Computed values

crystal, space group, system, theory, remark, ⁸⁷Sr Fermi contact constant a [MHz], ⁸⁷Sr anisotropic hyperfine coupling b (A∥ = a + 2b) [MHz]
ferroelectric orthorhombic hafnia, -, "Sr–Ta defect pair (Sr_Hf–Ta_Hf), charge 0, spin 1/2, about C1 symmetry, nucleus: Sr with 8 O at 2.31 to 3.05 Å, part of the defect, 2.32 Å from the atom with the most spin", PBEsol on HSE06 geometries, this charge is never the stable one; the electron may be partly the host's own; the isotropic part lacks core polarization, -14.1, -7.13
monoclinic ZrO2, P21/c, "C on O's site next to Sr on Zr's site, charge -1, spin 1/2, on the O site with 3 Zr at a mean 2.09 Å, about C1 symmetry, nucleus: Sr with 6 O at 2.29 to 2.50 Å, part of the defect, 2.9 Å from the atom with the most spin", PBEsol on HSE06 geometries, the isotropic part lacks core polarization, 1.24, -0.24